[GGA-PBE] defect chalcopyrite cadmium gallium telluride: hole effective mass mh* harmonically averaged over directions = 0.223 m0
[r²SCAN+D3(BJ)] Zn6SSe5 (R3): hole effective mass mh* harmonically averaged over directions = 0.367 m0
[GGA-PBEsol] cubic barium titanate, +3% biaxial strain in the (001) plane: hole effective mass mh* harmonically averaged over directions = 1.171 m0
[rVV10] Y₂Ge₂O₅ (P3̄m1, trigonal): hole effective mass mh* harmonically averaged over directions = 1.811 m0
[GGA-PBE] LaLuSc₂O₆ (P3̄m1, trigonal), +1% biaxial strain in the (0001) plane: hole effective mass mh* harmonically averaged over directions = 1.954 m0, strain energy per atom = 1.978 meV per atom, average in-plane stress (tensile positive) = 2.218 GPa
[GGA-PBEsol] KCa4AsO3 (P-6m2), -3% biaxial strain in the (10-10) plane, other dimensions held: hole effective mass mh* harmonically averaged over directions = 2.086 m0
[r²SCAN+SOC] MgCdHgSe₃ (P3m1, trigonal): hole effective mass mh* harmonically averaged over directions = 0.168 m0
[GGA-PBE] ordered Ga₀.₇₅Al₀.₂₅As (Amm2, orthorhombic), at 8 GPa: hole effective mass mh* harmonically averaged over directions = 0.151 m0